monoclinic Mg$_{2}$Cd$_{2}$Te$_{3}$Se (C2) was studied in derived from AMSET without the carriers' screening of phonons (r2SCAN's bands fitted to HSE06's, with spin-orbit coupling), and from the phonons' Boltzmann equation (r2SCAN+rVV10), where its maximum n-type thermoelectric figure of merit at 900 K (κ$_{L}$ scaled from 300 K) equals 0.31. Within HSE06, orthorhombic CsSnBi (C222$_{1}$) is found to have a calculated electronic band gap of 1.6 eV. triclinic HBO$_{2}$ (P1) was studied in r²SCAN, where its high-frequency dielectric constant ε$_{∞}$ equals 2.71, its min ω$_{opt}$(Γ) equals 189 1/cm and its highest zone-centre phonon wavenumber with the longitudinal-optical (LO) correction equals 3454 1/cm. Within r2SCAN+U, Li4MoO5 (P-1) is found to have a mass per unit volume of 3.85 g/cm3 and a decomposition energy (negative if stable) of 11 meV atom⁻¹. tetragonal In$_{3}$GaSb$_{4}$ (I$\bar{4}$2m) was studied in HSE06+D3, where its calculated smallest direct gap equals 0.67 eV, its calculated band gap including spin-orbit coupling equals 0.42 eV, its mass per unit volume equals 5.88 g/cm3 and its decomposition energy (negative if stable) equals 6 meV atom⁻¹. hexagonal Mn$_{2}$Mo$_{3}$O$_{8}$ (P6$_{3}$mc) was studied in r2SCANh, where its formation energy per atom equals -2.1 eV atom⁻¹. Within Boltzmann equation in PET-MAD, on a structure that the potential relaxed and DFT didn't, rhombohedral Na$_{3}$Au$_{5}$S$_{4}$ (R$\bar{3}$m) (temperature: 300) is found to have a MLIP-BTE fraction of phonon thermal conductivity arising from intermode tunneling at room temperature of 21.00 %, a proportion of heat-carrying phonon scattering due to 4-phonon interactions at room temperature (Peierls-Boltzmann equation, machine-learning force field) of 17.0 %, a phonon mean free path at 50% cumulative lattice thermal conductivity at room temperature (BTE, machine-learning potential) of 9.1 nm, a κ$_{L}$ along a at room temperature (MLIP, BTE) of 0.71 W/m-K, a b-axis lattice thermal conductivity at room temperature (machine-learned interatomic potential, phonon BTE) of 0.71 W/m-K and a κ$_{ph}$ ∥ c (300 K, BTE, ML potential) of 1.45 W/m-K. Within r²SCAN, rhombohedral Ca$_{2}$Hf$_{2}$ON$_{3}$ (R$\bar{3}$m) is found to have a reflectance difference between polarizations at 633 nm of 0 points, an average interband ε$_{2}$ from 800 to 2500 nm of 4.2, a spectrally averaged (700–1350 nm) volume-normalised absorption of a small nanosphere in water of 33.1 μm² per μm³ and a spectrally averaged (400–700 nm) volume-normalised absorption of a small nanosphere in water of 6.2 μm² per μm³.